Computed values

1. Al₂GaP₃ in C222₁, no. 20: LDA computed minimum direct energy gap 1.487 eV
2. (010) AgCaLaTe₃ surface in P2₁/m, no. 11, d_slab = 4.3 Å: r2SCAN computed minimum direct energy gap 2.206 eV
3. Zn2TaN3 in Cmc21: PBEsol computed minimum direct energy gap 2.301 eV
4. N₃Sc₂Y in Pmmn, no. 59: HISS computed minimum direct energy gap 1.512 eV